Simulation summary

At the rev-vdW-DF2 level, AlCpCl adsorbed on Al-terminated Al3Ti(110) shows a nearest-neighbour Al_ads–Ti_surf distance of 2.58 Å, a nearest-neighbor distance from adsorbate Al to surface Al of 2.83 Å, a nearest-neighbour Cl_ads–Al_surf distance of 2.44 Å, a longest carbon-carbon bond length in the adsorbate of 1.45 Å, a longest Al–C bond in the adsorbed species of 2.49 Å and an adsorbate Al–Cl bond length of 2.36 Å.